Task: estimate the GGA-PBEsol result for a freestanding sheet of MoNbS<sub>4</sub>.
Answer: ⟨d<sub>NN</sub>⟩ 2.410 Å, distance between the outermost atomic planes 3.114 Å, unit-cell parameter a 3.236 Å, b-axis length 5.613 Å and ⟨d⟩ from the Mo site to its 6 NNs 2.406 Å

Task: estimate the GGA-PBE result for a freestanding sheet of MoS<sub>2</sub> (uniaxial Δa/a<sub>0</sub> = -0.5%, with a the shortest lattice vector).
Answer: ⟨d<sub>NN</sub>⟩ 2.409 Å, distance between the outermost atomic planes 3.129 Å, shortest S–X distance (X in the first shell) 2.409 Å, longest S–X distance (X = first-shell neighbor) 2.414 Å and in-plane transverse strain 0.123 %

Q: What does GGA-PBE give for Co<sub>3</sub>Fe<sub>4</sub>Pt in Cmmm (+2% strain along the [010] axis, no transverse cell relaxation)?
A: The ⟨d<sub>NN</sub>⟩ is 2.493 Å, the shortest Co–X distance (X in the first shell) is 2.466 Å and the longest Co–X distance (X = first-shell neighbor) is 2.511 Å.

Q: What does GGA-PBE give for PbFCl-type BrFPb (lattice fixed to that of PbFCl)?
A: The ⟨d<sub>NN</sub>⟩ is 2.742 Å and the ⟨d⟩ from the Br site to its 13 NNs is 3.364 Å.